Task: estimate the r²SCAN result for the hcp Ru(0001) / about 10 Å of melt-quenched Ta₃SiN₂ / hcp Ru(0001) junction (energetically most favorable of 3 small supercell samples, bottom-to-top layer order, in-plane alignment with close-packed rows parallel) (remark: this method missed its lab check; a learned potential made the glass).
Answer: rigid work of separation (at the weakest rigid cut) 4.68 J/m², relaxed work of separation (at the weakest rigid cut) 4.27 J/m², rigid work of separation (between the lower Ru and the Ta3SiN2) 4.68 J/m² and rigid work of separation (between the Ta3SiN2 and the upper Ru) 5.14 J/m²

Task: estimate the CCSD(T)//ωB97X-D3(BJ) result for gaseous CuMe (name: methylcopper) (remark: not checked against measurements).
Answer: vertical ionization energy 8.82 eV, adiabatic ionization energy 8.65 eV, vertical electron affinity 0.36 eV, adiabatic electron affinity 0.39 eV and anion vertical detachment energy 0.43 eV

Task: estimate the PBE0-D3(BJ)/SMD//B3LYP-D4 result for the silicon nitride wet-etch step in which aqueous H₃O⁺ breaks the Si-N bond of the model cluster Si(NHSiH₃)₂F-NHSiH₃ by acid hydrolysis (explicit solvation by 3 further H2O, 1 mol dm⁻³ etchant, by an associative mechanism) (remark: this method missed its lab check; ωB97M-V's Si-N barriers are far below those from measured etch rates).
Answer: Gibbs energy barrier at 25 °C (largest rise from the reactants or any minimum reached first) 49.2 kJ/mol and log10 of the Eyring rate per bond in s⁻¹ (25 °C, 1 mol/L of etchant) 4.2

Task: estimate the LDA result for a bilayer of α-In2Se3-type Ga2Se3 (fourfold side down) on α-In2Se3-type Ga2Se3 (fourfold side up) in AcBbA BaAcB stacking (bottom-up stacking notation, uppercase anions) (remark: not checked against measurements).
Answer: interlayer spacing between the facing atomic planes 3.144 Å, interlayer shear mode of rigid layers 11.9 cm-1 and interlayer breathing mode of rigid layers 23.1 cm-1

Q: What does optB88-vdW//rev-vdW-DF2 give for H atom adsorbed on Ru(0001) at a CN precoverage of 2.5 nm⁻² (supercell area of 1.59 nm²) (remark: the same calculation in rev-vdW-DF2 missed its lab check on clean surfaces)?
A: The formation energy (against H2(g)) is -0.52 eV.

Q: What does rev-vdW-DF2 give for Si-terminated IrSi(011) slab (axes b < a < c) carrying adsorbed I2 (remark: some starts fell apart, so it may be short-lived)?
A: The zero-point energy change on adsorption is 0.01 eV, the net Bader charge on the adsorbate is -0.32 e, the work function change on adsorption (one adsorbate per 1.57 nm²) is 0.60 eV and the highest harmonic wavenumber of the adsorbate is 132 cm-1.

Task: estimate the r2SCAN+rVV10 result for the reaction HfCl4 → HfCl3* + Cl* (dissociative adsorption) on clean RuO₂(110) (1.18 nm² supercell) (remark: r2SCAN+rVV10's magnetism here may be an artefact).
Answer: zero-point correction to the activation barrier (from the adsorbed state) -0.02 eV, zero-point correction to the transition-state energy (relative to the separated reactants) 0.02 eV, zero-point correction to the adsorption energy before reaction 0.04 eV and zero-point correction to the reaction energy (from the separated reactants to the product) 0.03 eV

Task: estimate the CCSD(T)//ωB97X-D3(BJ) result for the gas-phase dissociative ionization e⁻ + LaCl2(NMe2) → LaCl(NMe2)⁺ + Cl + 2 e⁻ (remark: not checked against measurements).
Answer: thermochemical threshold energy at 0 K 10.46 eV

Task: estimate the HSE06-D3(BJ)//r2SCAN+rVV10 result for the reaction O-H* + Ru(EtCp)2 → O-Ru(EtCp)* + EtCpH (Ru(EtCp)2 = bis(ethylcyclopentadienyl)ruthenium) at a full inhibitor layer of pivalic acid (bound by tBuCOOH + OH* → C5H9O2* + H2O; 2.8 per nm²) on OH-terminated amorphous SiO₂ (4.1 OH nm⁻²) (surface cell area 1.45 nm²) (remark: not checked against measurements; one patch of a glass that a learned potential made; the slab has a lower form).
Answer: transition-state energy (relative to the separated reactants) 2.90 eV, activation barrier (from the adsorbed state) 3.55 eV, reaction energy (from the separated reactants to the adsorbed products) 2.20 eV and reaction energy (from the separated reactants to the separated products) 2.07 eV

Task: estimate the ωB97M-V/SMD//B3LYP-D4 result for the intermediate in the aqueous cleavage of the Si-Br bond of SiH3-Br by F⁻ (3 further explicit waters, etchant at 1 mol/L, associative path; at this point: adduct).
Answer: Si-Br Wiberg bond order (bond to the leaving group) 0.34, intrinsic atomic orbital charge on the central Si 0.97 e, intrinsic atomic orbital charge on the leaving Br -0.78 e and Si-F Wiberg bond order (new bond) 0.47

Q: What does LAK on r2SCAN geometries give for an O atom (bonded to 1 In and 3 Zn; to 2 In and 2 Zn without the defect; 3.09 Å from the defect) at interstitial H (charge -1; as a hydroxyl; nearest metals Zn at 2.3 Å, Zn at 2.3 Å, Zn at 2.4 Å, Zn at 2.5 Å and Zn at 2.7 Å) in amorphous In-Zn oxide (In:Zn = 1:3) (remark: such values missed their lab check; a learned potential made the glass; it may ionize in a larger cell; metals trap two of the electrons, and in HSE06 such forms are almost never as stable as charge +1; includes a lasting rearrangement of the glass; the sign means little, as η is near 1)?
A: The quadrupole coupling C_Q of ¹⁷O is 2.68 MHz.

Q: What does harmonic transition-state theory on r2SCAN+rVV10//rev-vdW-DF2 give for the reaction H2* → 2 H* on Al-terminated θ-CuAl2(001) precovered with 15.7 Al per nm² (supercell area of 1.46 nm²) (remark: the same calculation in rev-vdW-DF2 missed its lab check on clean surfaces' barriers; a stray imaginary mode, so a lower structure may lie near; the surface itself rearranges)?
A: The log10 of the forward rate constant in s⁻¹ (200 °C) is 4.1, the log10 of the forward rate constant in s⁻¹ (300 °C) is 5.0 and the log10 of the forward rate constant in s⁻¹ (400 °C) is 5.6.

Task: estimate the transition-state theory on r2SCAN+rVV10 result for the reaction SiH4 → SiH3* + H* on bare Cu(111) (0.88 nm² cell, gas at 10 Pa) (remark: this method missed its lab check on sticking probabilities; assumes that the H is carried off; the saddle may be that of another motion).
Answer: log10 of the net rate per site in s⁻¹, ignoring competing reactions (150 °C) 4.7, log10 of the net rate per site in s⁻¹, ignoring competing reactions (250 °C) 4.6, log10 of the net rate per site in s⁻¹, ignoring competing reactions (350 °C) 4.6 and log10 of the net rate per site in s⁻¹, ignoring competing reactions (450 °C) 4.5

Task: estimate the DD-r2SCAN result for the B–H complex (B_Si–Hᵢ) in beta-Si₃N₄ (P6₃/m, hexagonal) (net magnetization 1 μB (q = -1), 0 μB (q = -2), metastable geometry for q = -1) (remark: it has rearranged away from the named sites; one charge is never the lowest (negative U); the pair isn't bound at some charges; such values missed their lab check).
Answer: emission width at 0 K (electron capture at charge -1) 0.71 eV and emission width at 0 K (hole capture at charge -2) 0.68 eV

Task: estimate the r²SCAN result for an ordered alloy with Ge on 1 of 16 Si sites in Si (Fd-3m) (neutral Si15Ge cell of symmetry F-43m, in shear on (111) along [11-2], other stresses relaxed).
Answer: true shear stress (at 1.4% shear strain) 0.82 GPa, true shear stress (at 3.5% shear strain) 2.00 GPa, true shear stress (at 7% shear strain) 3.81 GPa, true shear stress (at 10.5% shear strain) 5.33 GPa, true shear stress (at 14% shear strain) 6.52 GPa and true shear stress (at 17.5% shear strain) 7.41 GPa

Task: estimate the PBEsol result for a perovskite cell of 8 SrZrO₃ units with 2 of its strontium atoms replaced by calcium (single quasirandom supercell, fully relaxed at zero pressure, P21/m phase, pseudocubic lattice parameters a ≤ b ≤ c) (remark: the same calculation in r2SCAN+rVV10 missed its lab check).
Answer: soft-mode frequency along a 103 cm-1, soft-mode frequency along b 101 cm-1, soft-mode frequency along c 155 cm-1, soft-mode share of the ionic permittivity along a 0.37, soft-mode share of the ionic permittivity along b 0.11 and soft-mode share of the ionic permittivity along c 0.12

Q: What does r2SCAN+rVV10 on rescaled r2SCAN geometries give for P hopping between interstitial positions in TiSi₂ (Fddd, orthorhombic) (at rest P takes a site of Si and pushes that atom out, with a the shortest axis and c the longest) (remark: not checked against measurements; a lower, broken-up form of the interstitial isn't counted; an unconverged hop may be higher; the path seems to pass a lower site, so the real barrier is higher)?
A: The migration barrier for diffusion along [100] (without zero-point energy) is 0.24 eV and the migration barrier for diffusion along [100] (with zero-point energy from r2SCAN) is 0.22 eV.

Q: What does r²SCAN give for vacancy-assisted Al migration in Ta₂N (P3̄1m, trigonal) (replacing tantalum, with a tantalum-site vacancy as its partner)?
A: The Bader charge of Al (in the lowest state) is 1.29 e, the magnetic moment of Al (in the lowest state) is 0.0 μB, the relaxation volume (in the lowest state) is -6.1 Å³ and the shortest Al-N distance (in the lowest state) is 2.18 Å.

Q: What does PBE0-D3(BJ)/SMD//B3LYP-D4 give for the aqueous cleavage of the Si-Si bond of SiH2(OH)-Si(OH)3 (a cluster model of silicon) by water (3 further explicit waters, in pure water, associative path) (remark: this method missed its lab check)?
A: The Gibbs energy barrier at 25 °C (largest rise from the reactants or any minimum reached first) is 113.5 kJ/mol and the log10 of the Eyring rate per bond in s⁻¹ (25 °C, in pure water) is -7.1.

Task: estimate the scalar-relativistic r2SCAN result for an isolated neutral Al–Rb atom pair (lowest-energy state found, separate α and β spatial orbitals).
Answer: expectation value of S² (1.1 Å apart) 2.02, expectation value of S² (1.2 Å apart) 2.03, expectation value of S² (1.3 Å apart) 2.03, expectation value of S² (1.4 Å apart) 2.03, expectation value of S² (1.5 Å apart) 2.04 and expectation value of S² (1.6 Å apart) 2.04

Q: What does transition-state theory on optB88-vdW//r2SCAN+rVV10 give for pentakis(dimethylamido)tantalum adsorbed on a full inhibitor layer of aniline (bound by aniline → C6H6N* + ½ H2; 2.0 per nm²) on clean W(110) (1.48 nm² surface unit cell, gas-phase pressure of 10 Pa) (remark: not checked against measurements; with estimated vibrations)?
A: The log10 of the equilibrium fractional coverage by the intact molecule, ignoring reactions (250 °C) is -4.5.

Q: What does LAK on r2SCAN geometries give for an In atom (bonded to 6 O; 3.52 Å from the defect) at an O vacancy holding two H (charge +2; as one H on metal and a hydroxyl; the missing O was bonded to 4 In; nearest metals In at 2.0 Å, In at 2.1 Å, In at 2.7 Å, In at 2.8 Å and In at 3.8 Å) in amorphous In₂O₃ (a-In₂O₃) (remark: such values missed their lab check, which had only other elements; a learned potential made the glass)?
A: The quadrupole coupling C_Q of ¹¹⁵In is -79 MHz.

Q: What does rev-vdW-DF2 give for SiCl₃I adsorbed on the Co/Si-terminated CoSi(100) surface?
A: The zero-point energy change on adsorption is 0.01 eV, the net Bader charge on the adsorbate is 0.01 e, the work function change on adsorption (one adsorbate per 1.17 nm²) is -0.50 eV and the highest harmonic wavenumber of the adsorbate is 577 cm-1.

Task: estimate the r²SCAN result for GaN (P6₃mc, hexagonal) (wurtzite, (0001)[11̄00] shear, all other stress components relaxed).
Answer: volume change (at 1.4% shear strain) 0.0 %, volume change (at 3.5% shear strain) 0.0 %, volume change (at 7% shear strain) -0.1 %, volume change (at 10.5% shear strain) -0.3 %, volume change (at 14% shear strain) -0.4 % and volume change (at 17.5% shear strain) -0.7 %